Calculated properties

Crystal  Symmetry  System  Method  Remark  Mean electron effective mass [electron masses]  experimental value
SnZnO2  P4mm  -  LDA  doubtful  0.33  -
tetragonal CdF2  P42/mnm, no. 136  -  r2SCAN  -  0.45  CdF2 (Fm-3m): electron mass = 0.4 m_e
cubic KLaHfPbO6  F-43m, no. 216  -  r2SCAN  doubtful  5.20  -
rhombohedral ordered MgS0.5Se0.5  R-3m, no. 166  (11-20) biaxial strain, ε = -2.4%  PBEsol+D3(BJ)  -  0.31  -